crystal	symmetry	system	method	remark	result	expt.
Pd₃Fe₂Co	Cm	-	PBEsol	-	cell volume per atom 13.0 Å^3/atom	-
RbCrSnSe₄	P1	-	LDA+U	-	maximum atom-resolved spin moment 3.318 μ_B	-
Na2HgMnCl6	R3	spins ferromagnetic	PBEsol	-	magnetization M 0.50 μB per atom	-
tetragonal rutile SnO₂	-	-	B3LYP	-	theoretical bandgap energy 2.85 eV	band gap = 3.6 eV (tetragonal)
CoAg₄Cu₅	P3m1	-	PET-OMat-S (machine-learned potential)	without LO-TO splitting	highest phonon wavenumber at q = 0 (without LO–TO splitting) 244 cm^-1	-
Ba₂PrRuO₆	P4/mmm	ε_[100] = +3%, uniaxial	PBEsol	doubtful	magnetization M 0.26 μB per atom	-
Cs₂TlAlCl₆	Fm-3m	ε_biax = -1.5% in the (111) plane	PET-OMat-S+D3(BJ) (machine-learned potential)	-	energy difference ΔE with respect to the unstrained lattice 1.079 meV/atom; ⟨σ∥⟩ (tension positive) -0.361 GPa	-
In₅AlN₄Sb₂	Pmm2	-	PBEsol	-	theoretical bandgap energy 0.00 eV	-
BaSrAl₄S₈	C222	+2% (100) biaxial strain, out-of-plane dimension fixed	HSE06	-	theoretical lowest direct bandgap 4.887 eV; energy difference ΔE with respect to the unstrained lattice 4.393 meV/atom; ⟨σ∥⟩ (tension positive) 1.362 GPa	-
Al₂TiO₅	Pnnm	same cell size and shape as Al₂SiO₅	PBEsol	-	hole eff. mass (directional harmonic avg.) 2.621 m_0	-
SbNi₂GaO₆	R3	-	vdW-DF-cx+U	-	maximum atom-resolved spin moment 1.776 μ_B	-
In₂Al₅Sb₆As	R3m	ε_biax = -3% in the (0001) plane	r2SCAN	-	theoretical bandgap energy 0.29 eV	-
SrCaY₄O₈	F-43m	ε_biax = -1.6% in the (001) plane	PET-MAD-S 1.6 (machine-learned potential)	-	cell volume per atom 16.1 Å^3/atom	-
MnPtPdNi5	P4/mmm	-	TM	-	electronic density of states near the Fermi level (within about 0.2 eV) 1.156 states/eV per atom; spin polarization near EF -37.70 %; maximum atom-resolved spin moment 3.395 μ_B	-
C₁₂H₁₁Cl₃CoN₆	P-1	under 3 GPa	OFR2	-	magnetization M 0.09 μB per atom	-
Pb₄SSe₂Te	R3m	-	HSE06	doubtful	electron effective mass m* 0.15 m_0	-
alpha-NiMoO4	C2/m	+2.4% biaxial strain in the (001) plane	r2SCAN	-	cell volume per atom 12.5 Å^3/atom	-
CdZn5Se2Te4	P3m1	on the lattice of MgZn5Se2Te4	GW (G₀W₀@r²SCAN)	-	theoretical lowest direct bandgap 1.437 eV	-
Hf₂ZrTiN₄	Pmmm	-	HSE12s	-	bulk modulus 292 GPa	-
O	Cmcm	started as Cmcm	rVV10	doubtful	cell volume per atom 11.7 Å^3/atom	-
W2S3Se	R3m	-3.6% biaxial strain in the (0001) plane	r²SCAN+D3(BJ)	-	perpendicular strain ε⊥ along the (0001) normal 1.896 %	-
FeCo₃Pd₃	R3m	-	PBEsol	-	density 10.42 g/cm3; mean nearest-neighbour distance 2.550 Å; a-axis lattice constant 2.634 Å; cell parameter along the c axis 43.91 Å; ⟨d⟩ from the Pd site to its 12 NNs 2.624 Å	-
Cr2TaNbC4	R3m	R3m order with 30% unlike pairs	PBEsol	-	magnetization M 0.35 μB per atom	-
Mn4P3	C2/m	on the lattice of Mn4As3	HISS	-	magnetization M 2.11 μB per atom	-
NbW2Al	I41/amd	-	r²SCAN+SOC	-	formation energy per atom 0.13 eV atom⁻¹	-
Sc₄Pd₂AgIn	R-3m	ε_biax = -0.5% in the (11-20) plane	r2SCAN	-	cell volume per atom 19.4 Å^3/atom	-
BaAs₃	P2₁/c	-	revPBE0	-	theoretical bandgap energy 2.30 eV	-
Pb₂H₇NS	Cc	-	r²SCAN+rVV10	-	electron effective mass m* 0.35 m_0	-
ZnTa2O6	P42/mnm	+1% biaxial strain in the (100) plane	HSE06+BSE	-	reflectance (589 nm) 16.92 %; index of refraction n for 589 nm light 2.398	-
AgSe2O5	C2/c	-	PBEsol+D3(BJ)	-	theoretical bandgap energy 0.00 eV	-
Bi₂TeO₆	Cmce	ε_biax = -1% in the (100) plane	HSE06	-	theoretical bandgap energy 2.82 eV	-
Mo₄IrRhCu₂	P4/mmm	-	r2SCAN	-	a-axis lattice constant 3.716 Å; cell parameter along the c axis 8.186 Å; density 11.84 g/cm3; mean nearest-neighbour distance 2.627 Å; shortest center-to-vertex distance in the Rh coordination polyhedron 2.627 Å; maximum first-shell Rh–neighbour separation r_max 2.763 Å	-